Calculated properties

Crystal  Symmetry  Case  Functional  Remark  Result  observed
WGe  P2_13, #198  -4.5% uniaxial strain along [111], other dimensions held  PBEsol  -  mean density of states in a window of roughly ±0.2 eV centred on EF 0.592 states/eV per atom; strain-induced change in total energy 42.17 meV atom⁻¹; uniaxial stress (tension positive) -20.70 GPa  -
Cu3Sn4  C2/m, #12  on the lattice of Au3Sn4  PBEsol  -  mean density of states in a window of roughly ±0.2 eV centred on EF 0.482 states/eV per atom  -
V4MgC2Sb  P-6m2, #187  -  PBEsol  -  mean density of states in a window of roughly ±0.2 eV centred on EF 0.778 states/eV per atom; VRH shear modulus G 78.75 GPa; Young's modulus E in the Hill approximation 193.9 GPa; second-order elastic constant C11 223.1 GPa; second-order elastic constant C12 49.27 GPa; second-order elastic constant C13 79.84 GPa  -
Rh3Zn2Sb  P-3m1, #164  -  PBEsol  -  mean density of states in a window of roughly ±0.2 eV centred on EF 0.561 states/eV per atom  -
Heusler ZrAu2In  Fm-3m, #225  -  PBEsol  -  mean density of states in a window of roughly ±0.2 eV centred on EF 0.345 states/eV per atom; intraband plasma frequency ωp (isotropic average) 5.222 eV; ⟨ρλ⟩ (orientational average) 14.32 10⁻¹⁶ Ω m²  -
ZrNi2P2  P-3m1  -  PBEsol  doubtful: the average over energy may be far from the value at the Fermi level itself, and can even change the other way  mean density of states in a window of roughly ±0.2 eV centred on EF 0.729 states/eV per atom  -
Pd7Sn  Fm-3m, #225  -  SOGGA  -  mean density of states in a window of roughly ±0.2 eV centred on EF 1.206 states/eV per atom  -
Mg4AuCu3  P4/mmm, #123  -  WC  -  mean density of states in a window of roughly ±0.2 eV centred on EF 0.294 states/eV per atom  -
Fe2Ni2Tl  R-3m  -  LDA  -  mean density of states in a window of roughly ±0.2 eV centred on EF 1.028 states/eV per atom; spin polarisation in the vicinity of the Fermi level -61.56 %; maximum local spin moment 2.874 Bohr magnetons  -
BaFeRhP2  I-4m2, #119  -  LDA  -  mean density of states in a window of roughly ±0.2 eV centred on EF 0.455 states/eV per atom  -
BaPdCdGa  R3m, #160  +1% uniaxial strain along [0001]  HSE06  -  mean density of states in a window of roughly ±0.2 eV centred on EF 0.478 states/eV per atom; mean carrier speed at the Fermi energy 6.181 10⁵ m/s; strain-induced change in total energy 0.465 meV atom⁻¹; uniaxial stress (tension positive) 0.493 GPa  -
LaYIrPd  F-43m, #216  -  PBEsol  -  mean density of states in a window of roughly ±0.2 eV centred on EF 0.591 states/eV per atom; mean carrier speed at the Fermi energy 5.505 10⁵ m/s; VRH shear modulus G 29.12 GPa; Young's modulus E in the Hill approximation 80.09 GPa; second-order elastic constant C11 149.6 GPa; second-order elastic constant C12 85.39 GPa  -
BaSr2Mg  P4/mmm, #123  on the lattice of BaSr2Zn  HSE06  -  mean density of states in a window of roughly ±0.2 eV centred on EF 0.981 states/eV per atom; mean carrier speed at the Fermi energy 3.103 10⁵ m/s  -
In2GaNSb2  P3m1, #156  +1.5% biaxial strain in the (11-20) plane  r2SCAN+SOC  -  mean density of states in a window of roughly ±0.2 eV centred on EF 0.169 states/eV per atom; strain-induced change in total energy 3.546 meV atom⁻¹; average in-plane normal stress (+ tensile, − compressive) 1.431 GPa  -
HfCo2Cu  P4/mmm  -  PBEsol  -  mean density of states in a window of roughly ±0.2 eV centred on EF 0.920 states/eV per atom; mean carrier speed at the Fermi energy 1.993 10⁵ m/s; spin polarisation in the vicinity of the Fermi level -71.13 %; maximum local spin moment 0.380 Bohr magnetons  -
MgMnNi4Au2N2  I4/mmm, #139  -3% biaxial strain in the (100) plane  r2SCAN  not the ground state  mean density of states in a window of roughly ±0.2 eV centred on EF 0.399 states/eV per atom; spin polarisation in the vicinity of the Fermi level 1.53 %; maximum local spin moment 3.122 Bohr magnetons; strain-induced change in total energy 19.87 meV atom⁻¹; average in-plane normal stress (+ tensile, − compressive) -9.623 GPa  -
D019 Fe3Ga  -  -0.8% uniaxial strain along [0001]  r2SCAN+SOC  -  mean density of states in a window of roughly ±0.2 eV centred on EF 0.552 states/eV per atom; maximum local spin moment 2.480 Bohr magnetons; maximum on-site orbital magnetic moment (absolute value) 0.044 Bohr magnetons  unstrained Fe3Ga (Fm-3m): ordered moment = 2.18 μB (for Fe, 298 K, site D)
NbTi2InB  P4/mmm  on the lattice of HfTi2InB  r2SCAN+SOC  -  mean density of states in a window of roughly ±0.2 eV centred on EF 0.735 states/eV per atom  -
HfZr2Se3Te3  P3m1, #156  -  HSEsol  -  mean density of states in a window of roughly ±0.2 eV centred on EF 0.129 states/eV per atom  -
Ta2W2Ag  I4/mmm, #139  -  PBEsol  -  mean density of states in a window of roughly ±0.2 eV centred on EF 0.852 states/eV per atom; VRH shear modulus G 49.52 GPa; Young's modulus E in the Hill approximation 138.3 GPa; second-order elastic constant C11 296.1 GPa; second-order elastic constant C12 217.2 GPa; second-order elastic constant C13 209.4 GPa  -
RhCu2In  P4/mmm, #123  -  TM  -  mean density of states in a window of roughly ±0.2 eV centred on EF 0.257 states/eV per atom; mean carrier speed at the Fermi energy 6.514 10⁵ m/s  -
La4Pd2Zn2BC  I4/mmm, #139  -  HSE06  -  mean density of states in a window of roughly ±0.2 eV centred on EF 0.471 states/eV per atom  -
CrIr5  Cmmm  -  r2SCAN+rVV10  -  mean density of states in a window of roughly ±0.2 eV centred on EF 0.715 states/eV per atom; spin polarisation in the vicinity of the Fermi level 23.09 %; maximum local spin moment 2.279 Bohr magnetons  -
GeSbTe3  R3m, #160  -1.6% uniaxial strain along [1-100]  optB88-vdW  -  mean density of states in a window of roughly ±0.2 eV centred on EF 0.567 states/eV per atom; strain-induced change in total energy 0.911 meV atom⁻¹; uniaxial stress (tension positive) -0.574 GPa  -